Compound	System	Theory	Remark	Energy per atom to break the cluster up completely into isolated adatoms on the surface [eV]	Energy cost of splitting off one atom as an isolated adatom [eV]
a 4-atom Ti cluster on Si(111), with one CH3 on each top Si atom	lowest form found, unreacted with the surface	r2SCAN+rVV10	this method missed its lab check; an atom lies within the surface; includes the cost of raising sunken adatoms to the surface; a much lower form may have been missed; rests on an intact structure that is metastable against reacting with the surface	-0.16	1.14